Calculations on Hg4NiF10 (C2/m, No. 12) with r²SCAN+U yield a m*_DOS (electrons) of 0.44 m0, a CB effective density of states at 300 K of 7.2e+18 cm^-3, a separation between the lowest conduction band and the next one of the same spin of 0.85 eV, an effective mass of a hole (m*h) of 9.0 m0, a hole density-of-states effective mass of 8.0 m0 and a hole effective density of states (Nv) at 300 K of 5.7e+20 cm^-3.

Calculations on Ag5CrBr8 (Cmmm, No. 65) with r²SCAN+U+rVV10 yield a m*_DOS (electrons) of 5.0 m0, a CB effective density of states at 300 K of 2.8e+20 cm^-3, a separation between the lowest conduction band and the next one of the same spin of 0.00 eV, an exchange splitting between the conduction band minima of the two spin channels of 0.95 eV, an effective mass of a hole (m*h) of 0.78 m0 and a hole density-of-states effective mass of 1.0 m0.

With DFT (r2SCAN), we obtain for NaCuS2 (Pnnm, No. 58) a m*_DOS (electrons) of 4.6 m0, a CB effective density of states at 300 K of 2.5e+20 cm^-3, an energy difference between the first and second conduction bands of 0.00 eV, an effective mass of a hole (m*h) of 2.4 m0, a hole density-of-states effective mass of 4.7 m0 and a hole effective density of states (Nv) at 300 K of 2.5e+20 cm^-3.

Calculations on Rb2ZnCoF6 (Fm-3m, No. 225) with r²SCAN+U yield a m*_DOS (electrons) of 34 m0, a CB effective density of states at 300 K of 4.9e+21 cm^-3, a separation between the lowest conduction band and the next one of the same spin of 0.49 eV, an effective mass of a hole (m*h) of 31 m0, a hole density-of-states effective mass of 17 m0 and a hole effective density of states (Nv) at 300 K of 1.7e+21 cm^-3.